{"compound": "bare molybdenum(110) versus amorphous SiO2, OH coverage 4.1 nm⁻²", "system": "initial uptake of triethylaluminium after the inhibitor (dimethylamino)trimethylsilane (100 Pa; a full layer wherever it stays), under 10 Pa of precursor", "method": "transition-state theory on optB88-vdW//r2SCAN+rVV10 (no better than guessing on published processes)", "remark": "r2SCAN+rVV10 missed its lab check on sticking probabilities; first steps on ideal surfaces, not a film's selectivity; one patch of a glass that a learned potential made; the slab has a lower form; this approach missed its lab check on selectivity; uptake on Mo(110) may be too high; uptake on SiO2 may be too high", "log10[uptake rate on Mo(110) / uptake rate on SiO2] at 150 °C": 18.1}